Computed values

[r²SCAN] amorphous InGaZnO₄ with a low mass density of 5.24 g cm⁻³, In atom (neighbours O at 2.01, 2.04, 2.11 and 2.12 Å; nearest metal Ga at 3.05 Å; 2.68 Å from the defect) at an O vacancy (charge +1; the missing O was bonded to 1 In, 2 Ga and 1 Zn; nearest metals Ga at 1.8 Å, Ga at 1.9 Å, In at 2.7 Å, Zn at 2.9 Å and Zn at 3.7 Å) (remark: a learned potential made the glass; this form is never the stable one in HSE06): local s spin magnetization inside the PAW sphere = -0.002 electrons, p spin population ρp inside the atom's PAW sphere = -0.002 electrons, d component of the site-projected spin magnetisation (PAW sphere) = 0.002 electrons